DFT results

| Formula | Case | Functional | Remark | Infrared intensity per cell for polarization perpendicular to the surface [km/mol] |
|---|---|---|---|---|
| adsorbate-free Si(001)-(2x1) | band of the wag of GeH2 bonded to Ge (one mode per cell) at the reacting site after the step Ge2H6(g) → Ge2H5* + H* (at neighbouring atoms of two dimers in one row (bare Si and bare Si)), A_cell = 2.4 nm² | PBEsol | not checked against measurements; the product may have lower forms | 18 |